•N≡Ga3 dangling bond with an added F, near the interface of SiO2 on polar-face GaN, distance from interface 2 1.1 Å, within GaN, (000-1) N-face in contact with SiO2 by DFT (r2SCAN) (remark: one site in one model; a lower structure may be missing; the passivant doesn't stay bonded at the defect; the defect moves or rebonds away from this site; a nearby site is lower; a lower state of another sort isn't counted; the same calculation in HSE06 missed its lab check) => transition level above valence band of GaN (0/-1) 0.55 eV
an N vacancy with added O near the interface of Si3N4 on the polar faces of GaN, 1.5 Å into the amorphous Si3N4 from interface 1, the Ga face, (0001), of GaN against Si3N4 by TASK (remark: one site in one model; a metastable level in HSE06; the same calculation in HSE06 missed its lab check) => transition level above valence band of GaN (0/-1) 1.69 eV
near-interface V_O–N defect in the Al2O3/GaN(0001) stack, Ga-face (0001) GaN/a-Al2O3 interface 1, 0.8 Å into the Al2O3 by hybrid DFT (HSE06) (remark: one site in one model; this method missed its lab check) => transition level above valence band of GaN (+1/0) 1.01 eV, transition level above valence band of GaN (0/-1) 1.30 eV